Simulation summary

L12 VCo3; SevenNet-0 (machine-learned potential); formation energy from the elements -0.16 eV per atom
dhcp Pd in P63/mmc, +0.8% uniaxial strain along [11-20]; MEAM (force field); E(ε) − E(0) 0.431 meV/atom; stress along the uniaxial loading direction (positive for tension) 1.146 GPa
NiRhSi4 in #123; PBEsol; S-wave velocity of the polycrystalline material 3.029 km/s; θD^el 422.4 K
Ga4Al2As5P in #8; HSE06; theoretical bandgap energy 1.85 eV
Si3C in P-3m1; GFN1-xTB (tight binding); mean density of states in a window of roughly ±0.2 eV centred on EF 0.147 states/eV per atom
BaCaSr4In2O2 in #139; MACE-MPA-0 (machine-learned potential); θD^el 246.7 K
Hg3Zn4Te7 in I-4m2; r2SCAN; volume per atom 31.4 A^3/atom
RbIrS2 in #160, lattice parameters set to CsIrS2 values; HSE06; theoretical bandgap energy 2.23 eV